| Formula | Symmetry | System | Method | Remark | Result |
|---|---|---|---|---|---|
| TiO2 anatase | - | (001) film strained 50% of the way to the lattice of SrRuO3, space group I41/amd, the ideal anatase cell's axes a ≤ b, single domain at 0 K and fixed strain | GGA-PBEsol | the same calculation in r2SCAN+rVV10 missed its lab check | mean static dielectric constant ε_0 86.0; out-of-plane static dielectric constant 28.5; ε_s along a 115; static κ along the b axis 115; static permittivity parallel to the c axis 28.5 |
| gas-phase reaction Al(CH3)3 + HOSiH2OSiH2OH → Al(OSiH2OSiH2OH)(CH3)2 + CH4 | - | second reactant: a molecular model of a pair of neighbouring silanols; surface modeled: silica | r²SCAN-D4//ωB97X-D3(BJ) | not checked against measurements; a proton relay through the neighboring OH wasn't searched, and can be far lower | singlet TS enthalpy relative to isolated reactants (T = 298 K) -43.2 kJ mol⁻¹ |
| bare Cu(100) surface | - | ordered monolayer of the carboxylic acid C19H38O2 (R-COOH → RCOO* + ½ H2, R = octadecyl), 2-molecule cell, 5.26 molecules/nm² | r²SCAN+rVV10 on rev-vdW-DF2 geometries | this kind of calculation missed its lab check; such changes were mostly too negative | ΔWF upon coating -0.83 eV |
| wet-etch step in which aqueous F⁻ breaks the Ge-Si bond of the SiGe cluster model Ge(SiH3)(OH)2-SiH3 | - | 3 extra explicit H2O, [etchant] = 1 M, associative pathway | DLPNO-CCSD(T)/CBS//B3LYP-D4 plus ωB97M-V/SMD solvation | this method missed its lab check; ωB97M-V's barriers for Ge and SiGe are far above those from measured etch rates | ΔG‡ at 25 °C (maximum rise in G from the reactants or any prior minimum) 134.3 kJ mol⁻¹; lg(k/s⁻¹) per bond from Eyring theory at 25 °C and c(etchant) = 1 mol/L -10.7 |
| an adlayer of NH2 on Pt(111) | - | 1.29 nm² cell | optB88-vdW//rev-vdW-DF2 | the surface itself rearranges; at best metastable in rev-vdW-DF2 | mean formation energy per adsorbate at 14.0 per nm², against NH3(g) and H2(g) 0.70 eV |
| TiSi2 (titanium disilicide) | Fddd | (111) surface, C54-type with b < a < c, relaxed 1×1 slab of thickness 18.6 Å, cleaved between layers 0.28 Å apart, Si termination on both faces, Si site at a depth of 2.34 Å from the outermost atom | r²SCAN | - | vertical shift from the bulk lattice site (positive towards the vacuum) -0.15 Å; in-plane displacement from the bulk position 0.04 Å; QTAIM atomic charge -0.73 e; nearest-neighbour Si-Si distance 2.354 Å |
| F/a-Al2O3 at 7.2 F atoms nm⁻² | - | Cl atom (in Cl3Hf; bonded to Hf; Cl-Hf 2.32 Å; one of 2 alike) of reacted HfCl4 (split into Cl3Hf (on F and O) and Cl (on Al)), surface concentration Γ = 0.90 nm⁻² | r²SCAN ΔSCF on r²SCAN+rVV10 geometries | not checked against measurements; one small patch, and a learned potential made the glass; the surface is metastable, as it has a lower form; other products may be lower | Cl 2p3/2 XPS chemical shift referenced to the Cl atom bonded to Hf in the free HfCl4 molecule -1.08 eV; Cl 2p3/2 BE shift, initial-state part (reference: Cl bonded to Hf in gas-phase HfCl4) -0.36 eV; Cl 2p3/2 core-level shift minus its initial-state part, relative to Cl bonded to Hf in gas-phase HfCl4 -0.72 eV |
| native oxide of molybdenum, modeled as amorphous MoO3 with 4.1 OH per nm² | - | reaction Ru(tmm)(CO)3 → Ru(tmm)(CO)2* + CO (Ru(tmm)(CO)3 = tricarbonyl(trimethylenemethane)ruthenium) at a full inhibitor layer of 3-hexyne (bound by hexyne + H* → C6H11*; 2.7 per nm²), slab cell with a surface area of 1.46 nm² | optB88-vdW//r²SCAN+rVV10 | not checked against measurements; one patch of a glass that a learned potential made | ΔE_rxn (separated reactants → adsorbed products) 0.91 eV; energy of the separated products relative to the separated reactants 1.08 eV |